Simulation summary

compound; symmetry; case; method; result
Cs₃RbAs₄O₈; Pm; -; DFT-r2SCAN; "average distance between Rb and its 8 nearest neighbours 3.171 Å; average distance between Cs and its 8 nearest neighbours 3.188 Å"
Sc₃C₂F; P3̄m1; -; MACE-MPA-0 (machine-learned potential); atomic volume 12.9 Å^3/atom
Ta₄W₂CN₅; Pm; -; DFT-PBE; "D_calc 14.20 g/cm³; mean nearest-neighbour distance 2.073 Å; lattice constant a 5.199 Å; lattice parameter b 2.901 Å; c 9.099 Å; ∠(a, c) of the conventional cell 90.16 °"
calcite-type AlBO3; R-3c; Pb substituting for Al, 1 in 8; DFT-PBEsol; "total spin magnetic moment of the cell 1 Bohr magnetons; max. atomic spin moment ms 0.182 Bohr magnetons"